First-principles data

## amorphous indium gallium zinc oxide with an atomic ratio of In:Ga:Zn = 2:1:1, In atom (bonded to 5 O; to 6 O without the defect; 2.42 Å from the defect) at an O vacancy (charge +2; the missing O was bonded to 3 In and 1 Zn; nearest metals In at 2.2 Å, In at 2.4 Å, In at 2.4 Å, Zn at 2.9 Å and Ga at 3.5 Å)
r2SCAN meta-GGA results
remark: such values missed their lab check, which had only other elements; a learned potential made the glass; includes a lasting rearrangement of the glass
C_Q (e²qQ/h) of ¹¹⁵In: 276 MHz
asymmetry parameter of the nuclear quadrupole interaction: 0.34

## reactant complex of the gas-phase abstraction Ti(CH3CH(CH3)O)4 + OH → Ti(CH3CH(CH3)O)3(CH3C(CH3)O) + H2O, S = 1/2
ωB97X-D3(BJ) results
scissile C–H bond distance: 1.11 Å
C-H MBO (bond broken on reaction): 0.92
O-H bond distance (bond that forms during the reaction): 2.77 Å
MBO of the O–H bond that forms in the reaction: 0.00

## amorphous InGaO_x (In/Ga = 2/1), O atom (bonded to 4 In; 3.27 Å from the defect) at interstitial H (charge +1; as a hydroxyl; nearest metals In at 2.5 Å, Ga at 2.6 Å, In at 2.6 Å, Ga at 2.8 Å and In at 2.8 Å)
r2SCAN meta-GGA results
remark: such values missed their lab check; a learned potential made the glass
C_Q(¹⁷O): 4.10 MHz
asymmetry parameter of the nuclear quadrupole interaction: 0.35

## amorphous In-Zn oxide (In:Zn = 1:1), O atom (neighbours Zn at 1.99 Å (which has 4 O), Zn at 1.99 Å (4 O), In at 2.16 Å (5 O), In at 2.17 Å (6 O)), defect-free, quenched sample 6
HSE06 ΔSCF on r2SCAN geometries results
remark: not checked against measurements; a learned potential made the glass
O 1s BE shift vs. mean O BE of the defect-free film: -0.14 eV

## the reaction Pt(CH3)3(Cp)* → Pt(CH3)3* + (Cp)* on Pt(111)
RPBE//rev-vdW-DF2 results
remark: this method puts whole depositions too far uphill
ΔE of reaction with adsorbates at infinite separation: -1.78 eV

## bare Ir(111), F atom (in F5W; bonded to W, and to Ir of the surface; one of 2 alike) of the adsorbed product of the step WF6 → WF5* + F*, coverage 0.98 per nm²
r2SCAN+rVV10 results
remark: the product may have lower forms
F-W bond distance: 1.98 Å
r(F_ads–Ir_surf): 2.24 Å
height along the surface normal, measured from the adsorbate-free slab's topmost heavy atom: 2.2 Å

## InF3 (01-12) surface, reaction In* + 3 F* + 3 Hacnac(g) → In vacancy + In(acnac)3(g) + 3 HF(g) (acnac = 4-iminopent-2-en-2-olate) at a top In atom (originally bonded to 6 F), 1.17 nm² surface cell
HSE06-D3(BJ)//r2SCAN+rVV10 results
remark: r2SCAN+rVV10 missed its lab check on which materials etch
overall reaction energy per atom removed: 3.66 eV

## carbon-doped oxide (SiCOH) with one CH3 per Si (amorphous Si22C22O33H66 model), reaction Si-O + CH3OH → Si-OCH3 + H-O of one molecule with one Si-O bond, one representative site, d(Si–O) = 1.63 Å, ∠Si–O–Si = 130°, attacked Si bound to 3 O + 1 C, leaving O to 2 Si
rev-vdW-DF2 on r2SCAN+rVV10 geometries results
remark: barely checked against measurements; the glass is a bond-switching model; probably about 0.2 eV too low, to judge by coupled cluster on molecules
ΔE‡ (relative to the separated gas molecule and glass): 1.41 eV
E_act with respect to the molecule's most favorable state next to the bond: 1.79 eV

## hydrolysis of the Si-Si bond in Si(SiH3)F2-SiH3 (a cluster model of silicon) in aqueous solution, pure water, 2 explicit water molecules added, via the associative pathway
ωB97M-V/SMD//B3LYP-D4 results
remark: this method missed its lab check; the change with temperature is unreliable
free energy of activation ΔG_act (80 °C, max. rise from reactants or any prior minimum): 102.1 kJ mol⁻¹
log10 of the Eyring rate constant per bond (s⁻¹) in pure water at 80 °C: -2.2
free energy of activation ΔG_act (160 °C, max. rise from reactants or any prior minimum): 116.1 kJ mol⁻¹
log10 of the Eyring rate constant per bond (s⁻¹) in pure water at 160 °C: -1.1

## Ru (Fm-3m), in shear on (111) along [11-2], other stresses relaxed
r2SCAN meta-GGA results
minimum eigenvalue of the acoustic tensor at 7% shear strain: 130.5 GPa

## second TS for breaking the Ti-O bond of Ti(OH)3-OTi(OH)3 (model cluster for TiO2) by H2O2 in water without O-O scission, 3 further explicit waters, etchant at 1 mol/L, a path on which the metal first binds the new group; at this point: H transfer
ωB97M-V/SMD//B3LYP-D4 results
Wiberg bond index (WBI) for the Ti-O bond to the departing group: 0.98
IAO atomic charge at the Ti centre: 1.50 e
IAO-derived partial atomic charge on the O being displaced: -0.73 e

## amorphous In-Zn oxide (In:Zn = 1:2), Zn atom (bonded to 3 O; to 4 O without the defect; 1.71 Å from the defect) at an O vacancy (charge 0; the missing O was bonded to 2 In and 2 Zn; nearest metals Zn at 1.7 Å, In at 2.1 Å, In at 2.1 Å, Zn at 2.7 Å and Zn at 3.3 Å)
HSE06 on r2SCAN geometries results
remark: such values missed their lab check; a learned potential made the glass; it may ionize in a larger cell
⁶⁷Zn NMR quadrupolar coupling parameter C_Q: 19.4 MHz